First-principles data

r2SCAN run on tetragonal PtPb2 (I4/mcm), As(Pb) defect, substitution level 1/16 finished: cell parameter a = 6.964 angstrom, c-axis lattice parameter = 5.816 angstrom, average nearest-neighbor distance at the 15-coordinate dopant site = 3.371 angstrom, per-atom volume change ΔV/V_0 = -1.438 %
SevenNet-0 (machine-learned potential) run on monoclinic ordered Mg0.375Cd0.125Zn0.5O (C2) finished: bulk modulus B = 110 GPa
PBEsol run on TaCo5 (Cmmm), (100) surface, 3.6 Å film finished: vacuum work function = 4.5 eV
r2SCAN run on triclinic GaSn15Si12Ge20 (P1) finished: electronic DOS in a window of about ±0.4 eV centered on the Fermi energy = 0.092 states/eV per atom
MS-PBEl run on monoclinic Ti2Mo6CN3 (C2) finished: electronic DOS in a window of about ±0.4 eV centered on the Fermi energy = 0.455 states/eV per atom
r2SCAN+D3(BJ) run on monoclinic ordered In0.8Ga0.2P0.2Sb0.8 (Cm) finished: theoretical E_g^dir = 0.148 eV
HSE06 run on orthorhombic SnSi3CGe3 (Amm2), In(Si) defect (4-fold site), substitution level 1/12 finished: electronic DOS in a window of about ±0.4 eV centered on the Fermi energy = 0.191 states/eV per atom
r2SCAN run on monoclinic ordered Cs0.5Rb0.5Ag3S2 (C2/m) finished: atomic volume = 30 Å³/atom